DFT results

Within r2SCAN-D4//ωB97X-D3(BJ), the gas-phase dissociative electron attachment e⁻ + SiH3(vinyl) → SiH2(vinyl) + H⁻ (remark: not checked against measurements) is found to have a thermochemical threshold E_th(0 K) of 2.92 eV.
Within PBE0-D3(BJ)//ωB97X-D3(BJ), CF2⁻ formation from C2F3Cl by gas-phase DEA with loss of neutral CFCl (parent molecule: chlorotrifluoroethylene) (remark: not checked against measurements) is found to have a thermochemical threshold E_th(0 K) of 3.53 eV.
the gas-phase dissociative ionization e⁻ + SeEtCl → SeCl + C2H5⁺ + 2 e⁻ was studied in CCSD(T)//ωB97X-D3(BJ) (remark: not checked against measurements), where its thermochemical threshold E_th(0 K) equals 10.70 eV.
Within CCSD(T)//ωB97X-D3(BJ), the gas-phase dipolar dissociation e⁻ + GeCl2(CO) → GeCl2⁻ + CO⁺ + e⁻ (remark: not checked against measurements) is found to have a thermochemical threshold E_th(0 K) of 12.66 eV.
the gas-phase ion-pair formation e⁻ + YCl3(PH3) → YCl2(PH3)⁺ + Cl⁻ + e⁻ was studied in r2SCAN-D4//ωB97X-D3(BJ) (remark: not checked against measurements), where its thermochemical threshold E_th(0 K) equals 7.67 eV.
the gas-phase ion-pair formation e⁻ + SbHMe2 → SbMe2⁺ + H⁻ + e⁻ was studied in B2GP-PLYP-D3(BJ)//ωB97X-D3(BJ) (remark: not checked against measurements), where its thermochemical threshold E_th(0 K) equals 9.69 eV.
Within B2GP-PLYP-D3(BJ)//ωB97X-D3(BJ), the gas-phase dissociative ionization e⁻ + Mo(NtBu)(OH)2 → Mo(OH)2 + NtBu⁺ (rearranged) + 2 e⁻ (remark: not checked against measurements; a ground state's spin is unsure) is found to have a thermochemical threshold E_th(0 K) of 11.25 eV.
the gas-phase dissociative ionization e⁻ + SnEt2Cl → SnEtCl⁺ + C2H5 + 2 e⁻ was studied in B2GP-PLYP-D3(BJ)//ωB97X-D3(BJ) (remark: not checked against measurements), where its thermochemical threshold E_th(0 K) equals 9.26 eV.
the gas-phase ion-pair formation e⁻ + GeEt4 → GeEt3⁺ + C2H5⁻ + e⁻ was studied in PBE0-D3(BJ)//ωB97X-D3(BJ) (remark: not checked against measurements), where its thermochemical threshold E_th(0 K) equals 9.56 eV.
Within ωB97M-V//ωB97X-D3(BJ), the gas-phase dissociative electron attachment e⁻ + InH3(OMe2) → InH3⁻ + Me2O (remark: not checked against measurements) is found to have a thermochemical threshold E_th(0 K) of 0.06 eV.
the gas-phase ion-pair formation e⁻ + n-Si4H10 → SiH3SiH2SiH2SiH2⁺ (rearranged) + H⁻ + e⁻ (parent molecule: tetrasilane) was studied in CCSD(T)//ωB97X-D3(BJ) (remark: not checked against measurements), where its thermochemical threshold E_th(0 K) equals 9.50 eV.
Within r2SCAN-D4//ωB97X-D3(BJ), dissociative electron capture by gaseous SOBr2 to give SOBr + Br⁻ (remark: not checked against measurements) is found to have a thermochemical threshold E_th(0 K) of -1.60 eV.
the gas-phase dissociative electron attachment e⁻ + ZnMe(OMe) → Zn(OMe)⁻ + CH3 was studied in B2GP-PLYP-D3(BJ)//ωB97X-D3(BJ) (remark: not checked against measurements), where its thermochemical threshold E_th(0 K) equals 1.53 eV.
the gas-phase dissociative ionization e⁻ + MoO2(OEt) → MoO(OEt)⁺ + O + 2 e⁻ was studied in CCSD(T)//ωB97X-D3(BJ) (remark: not checked against measurements; some of this molecule's thresholds have a large triples correction), where its thermochemical threshold E_th(0 K) equals 14.06 eV.
Within B2GP-PLYP-D3(BJ)//ωB97X-D3(BJ), the gas-phase dissociative ionization e⁻ + GeH2(iBu) → GeH(iBu) + H⁺ + 2 e⁻ (remark: not checked against measurements) is found to have a thermochemical threshold E_th(0 K) of 15.92 eV.
Within PBE0-D3(BJ)//ωB97X-D3(BJ), dissociative ionization of gaseous Mo(CO)(NH3) to Mo(NH3)⁺ + CO + 2e⁻ by electron impact (remark: not checked against measurements) is found to have a thermochemical threshold E_th(0 K) of 6.92 eV.
the gas-phase dissociative electron attachment e⁻ + Sb(vinyl)3 → Sb(vinyl)2 + C2H3⁻ was studied in B2GP-PLYP-D3(BJ)//ωB97X-D3(BJ) (remark: not checked against measurements), where its thermochemical threshold E_th(0 K) equals 2.13 eV.
dissociative electron attachment to gas-phase CCl2BrI yielding CCl2I⁻ + Br was studied in CCSD(T)//ωB97X-D3(BJ) (remark: not checked against measurements), where its thermochemical threshold E_th(0 K) equals -0.01 eV.
Within CCSD(T)//ωB97X-D3(BJ), RuI⁻ formation through loss of neutral CO in DEA to gaseous RuI(CO) (remark: not checked against measurements; a ground state's spin is unsure) is found to have a thermochemical threshold E_th(0 K) of 0.19 eV.
the CO⁺ + MoBr2 + 2e⁻ fragmentation channel of gas-phase MoBr2(CO) under electron impact was studied in r2SCAN-D4//ωB97X-D3(BJ) (remark: not checked against measurements), where its thermochemical threshold E_th(0 K) equals 15.17 eV.
Within r2SCAN-D4//ωB97X-D3(BJ), the gas-phase dissociative ionization e⁻ + SiMe(NMe2)3 → Si(NMe2)3⁺ + CH3 + 2 e⁻ (remark: not checked against measurements) is found to have a thermochemical threshold E_th(0 K) of 8.58 eV.
the polar dissociation of an isolated RhCl(CO) molecule to Rh(CO)⁺ and Cl⁻ by electron impact was studied in CCSD(T)//ωB97X-D3(BJ) (remark: not checked against measurements; a ground state's spin is unsure), where its thermochemical threshold E_th(0 K) equals 7.62 eV.
dissociative electron attachment to gas-phase HfCl(NH2)3 yielding Hf(NH2)3⁻ + Cl was studied in PBE0-D3(BJ)//ωB97X-D3(BJ) (remark: not checked against measurements), where its thermochemical threshold E_th(0 K) equals 5.27 eV.
the polar dissociation of an isolated SiFBr molecule to SiF⁺ and Br⁻ by electron impact was studied in ωB97M-V//ωB97X-D3(BJ) (remark: not checked against measurements), where its thermochemical threshold E_th(0 K) equals 7.86 eV.